Computed values

1. ordered ZnGa0.75Al0.25 (C2/m): r²SCAN Fermi-level DOS projected onto Zn 3d orbitals (per eV per Zn atom) 0.009, Fermi-level DOS projected onto Ga 4s orbitals (per eV per Ga atom) 0.076, Fermi-level DOS projected onto Ga 4p orbitals (per eV per Ga atom) 0.33, Fermi-level DOS projected onto Al 3p orbitals (per eV per Al atom) 0.29
2. MnRuIr4 (Pmmm): r²SCAN Fermi-level DOS projected onto Mn 3d orbitals (per eV per Mn atom) 0.49, Fermi-level DOS projected onto Ru 4d orbitals (per eV per Ru atom) 0.89, Fermi-level DOS projected onto Ir 5d orbitals (per eV per Ir atom) 0.90
3. niobium dioxide (Pbca): r²SCAN Fermi-level DOS projected onto Nb 4d orbitals (per eV per Nb atom) 0.27, Fermi-level DOS projected onto O 2p orbitals (per eV per O atom) 0.028
4. intermetallic DyZn5Al3 (I4/mmm): r²SCAN Fermi-level DOS projected onto Dy 5d orbitals (per eV per Dy atom) 0.43, Fermi-level DOS projected onto Zn 3d orbitals (per eV per Zn atom) 0.007, Fermi-level DOS projected onto Al 3p orbitals (per eV per Al atom) 0.17
5. intermetallic ScHfCuGa (F-43m): r²SCAN Fermi-level DOS projected onto Sc 3d orbitals (per eV per Sc atom) 0.75, Fermi-level DOS projected onto Hf 5d orbitals (per eV per Hf atom) 0.85, Fermi-level DOS projected onto Cu 3d orbitals (per eV per Cu atom) 0.11, Fermi-level DOS projected onto Ga 4s orbitals (per eV per Ga atom) 0.007, Fermi-level DOS projected onto Ga 4p orbitals (per eV per Ga atom) 0.13
6. Sc6Si2PSe3 (C2/m): r²SCAN Fermi-level DOS projected onto Sc 3d orbitals (per eV per Sc atom) 0.33, Fermi-level DOS projected onto Si 3p orbitals (per eV per Si atom) 0.11, Fermi-level DOS projected onto P 3p orbitals (per eV per P atom) 0.039, Fermi-level DOS projected onto Se 4p orbitals (per eV per Se atom) 0.046
7. thallium iron osmium oxide (TlFeOsO6) (P312): r2SCAN+U Fermi-level DOS projected onto Tl 6s orbitals (per eV per Tl atom) 0.12, Fermi-level DOS projected onto Tl 6p orbitals (per eV per Tl atom) 0.034, Fermi-level DOS projected onto Fe 3d orbitals (per eV per Fe atom) 0.12, Fermi-level DOS projected onto Os 5d orbitals (per eV per Os atom) 1.33, Fermi-level DOS projected onto O 2p orbitals (per eV per O atom) 0.24
8. AgMnCrS4 (Imma): r²SCAN Fermi-level DOS projected onto Ag 4d orbitals (per eV per Ag atom) 0.097, Fermi-level DOS projected onto Mn 3d orbitals (per eV per Mn atom) 0.11, Fermi-level DOS projected onto Cr 3d orbitals (per eV per Cr atom) 0.038, Fermi-level DOS projected onto S 3p orbitals (per eV per S atom) 0.15
9. Ca8Pd2Bi (C2/m): r²SCAN Fermi-level DOS projected onto Ca 3d orbitals (per eV per Ca atom) 0.47, Fermi-level DOS projected onto Pd 4d orbitals (per eV per Pd atom) 0.073, Fermi-level DOS projected onto Bi 6s orbitals (per eV per Bi atom) 0.017, Fermi-level DOS projected onto Bi 6p orbitals (per eV per Bi atom) 0.19
10. intermetallic Sc6Ni5Rh (Cmmm): r²SCAN Fermi-level DOS projected onto Sc 3d orbitals (per eV per Sc atom) 0.50, Fermi-level DOS projected onto Ni 3d orbitals (per eV per Ni atom) 0.48, Fermi-level DOS projected onto Rh 4d orbitals (per eV per Rh atom) 0.32
11. Mg5Pt6Cu (Immm): r²SCAN Fermi-level DOS projected onto Pt 5d orbitals (per eV per Pt atom) 0.21, Fermi-level DOS projected onto Cu 3d orbitals (per eV per Cu atom) 0.17
12. BaSrAgAu (Amm2): r²SCAN Fermi-level DOS projected onto Ba 5d orbitals (per eV per Ba atom) 0.97, Fermi-level DOS projected onto Sr 4d orbitals (per eV per Sr atom) 0.67, Fermi-level DOS projected onto Ag 4d orbitals (per eV per Ag atom) 0.029, Fermi-level DOS projected onto Au 5d orbitals (per eV per Au atom) 0.038
13. Zr2TiNiPd3As4 (Pm): r²SCAN Fermi-level DOS projected onto Zr 4d orbitals (per eV per Zr atom) 0.26, Fermi-level DOS projected onto Ti 3d orbitals (per eV per Ti atom) 0.63, Fermi-level DOS projected onto Ni 3d orbitals (per eV per Ni atom) 0.22, Fermi-level DOS projected onto Pd 4d orbitals (per eV per Pd atom) 0.085, Fermi-level DOS projected onto As 4s orbitals (per eV per As atom) 0.006, Fermi-level DOS projected onto As 4p orbitals (per eV per As atom) 0.077
14. intermetallic Sc3Ag4Al2 (C2/m): r²SCAN Fermi-level DOS projected onto Sc 3d orbitals (per eV per Sc atom) 0.99, Fermi-level DOS projected onto Ag 4d orbitals (per eV per Ag atom) 0.071, Fermi-level DOS projected onto Al 3p orbitals (per eV per Al atom) 0.48
15. lanthanum manganese germanide (LaMnGe2) (P2_1/m): r²SCAN Fermi-level DOS projected onto La 5d orbitals (per eV per La atom) 0.63, Fermi-level DOS projected onto La 4f orbitals (per eV per La atom) 0.11, Fermi-level DOS projected onto Mn 3d orbitals (per eV per Mn atom) 0.66, Fermi-level DOS projected onto Ge 4s orbitals (per eV per Ge atom) 0.053, Fermi-level DOS projected onto Ge 4p orbitals (per eV per Ge atom) 0.24
16. intermetallic La8RhIr5 (I-4): r²SCAN Fermi-level DOS projected onto La 5d orbitals (per eV per La atom) 0.64, Fermi-level DOS projected onto La 4f orbitals (per eV per La atom) 0.065, Fermi-level DOS projected onto Rh 4d orbitals (per eV per Rh atom) 0.20, Fermi-level DOS projected onto Ir 5d orbitals (per eV per Ir atom) 0.21